DFT results

phenacite-type Ge3N4, (0001) face, thickness t = 7.7 Å; DFT-PBEsol; electron affinity χ 5.2 eV
L21 AlRu2Ti, (110) face, thickness t = 6.4 Å; optB88-vdW; computed band gap E_g 0.0 eV
CdLi2SiGe2 (space group R3m), neutral Si monovacancy (V_Si), 24-site supercell; DFT (LDA); DOS within ~0.4 eV of E_F 0.226 states/eV per atom
CuAl2-type CrSb2 (space group I4/mcm), (101) surface, 4.3 Å film; DFT-PBE; E_surf 0.4 J/m2
pyrite-type OsS2 (space group Pa-3), (001) surface, 5.7 Å film; DFT (LDA); VBM depth below vacuum 5.2 eV
AuP2I (space group Pmma); rVV10; computed band gap E_g 0.0 eV
MgGeO3 (space group C2/m), (001) face, thickness t = 17.2 Å; DFT (r2SCAN); electron affinity χ 4.6 eV
NbZrHfGeO8 (space group Pm); DFT (r2SCAN); DOS within ~0.4 eV of E_F 0.224 states/eV per atom
Zr4InGa (space group P-6m2); MACE-MPA-0 (machine-learned potential); heat of formation -0.3 eV atom⁻¹
SnMgO2 (space group Pm), Ga incorporated on the Mg sublattice (Ga_Mg) (site 2 of 3), 1/6 substitution; r2SCAN+rVV10; computed maximum bandgap in the neighbourhood of the Fermi energy 1.879 eV; computed HOMO-LUMO gap 0.000 eV
Hf3Zr2TiN6 (space group C2/m); DFT-PBEsol; lowest Γ-point phonon frequency excluding acoustic modes (imaginary reported as negative) 132.2 1/cm
Ga2In3P4As (space group Imm2); DFT-PBEsol; average electron effective mass 0.05 m_e
ferroelectric TaLiO3 (space group R3c), (11-20) face, thickness t = 5.1 Å; WC; electron affinity χ 2.4 eV
CdGeN2 (space group P3m1); DFT-PBEsol; cell parameter a 3.279 Å; lattice parameter c 5.776 Å; density 6.577 g/cm³; avg. NN distance r_NN 1.924 Å; shortest nearest-neighbor distance 1.755 Å
rutile MoO2; DFT-PBE; max. atomic spin moment m_s 1.146 Bohr magnetons
marcasite FeTe2 (space group Pnnm), (001) surface, 9.6 Å film; DFT-PBEsol; DOS within ~0.2 eV of E_F 0.607 states/eV per atom; spin polarisation near the Fermi level -70.71 %; max. atomic spin moment m_s 1.931 Bohr magnetons
La4O4TeSe (space group P2/m); HSE06@PBE; computed band gap E_g 2.8 eV
AlBiLaScO6 (space group R3); DFT (LDA); ε(0) 41
Ga3AlIn2N6 (space group P1); DFT-PBEsol; relative permittivity ε_r (electronic contribution, averaged over directions) 6.384; direction-averaged n(0) 2.527
BaNbSbO6 (space group P312); revPBE; volume per atom 17 Å^3/atom
CuNaSe (space group P4/nmm), neutral Se monovacancy (V_Se), 24-site supercell; DFT (r2SCAN); average displacement of first-nearest-neighbor atoms away from the defect site -0.386 Å; maximum host-atom displacement 1.167 Å
PtCs2Br6, (110) thin film, around 8 angstroms thick, outermost bromine swapped out for iodine; DFT-PBEsol; avg. NN distance r_NN 2.773 Å; thickness between the outermost atoms 7.594 Å; d_NN between a substituted site and the rest of the film 2.628 Å
AlGaInP3 (space group Cm), (010) face, thickness t = 3.9 Å; HSE06@PBE; electron affinity χ 3.4 eV
AlGa2As2Sb (space group I-4m2); DFT-PBE (remark: without LO-TO splitting); highest optical phonon frequency at Γ 344 1/cm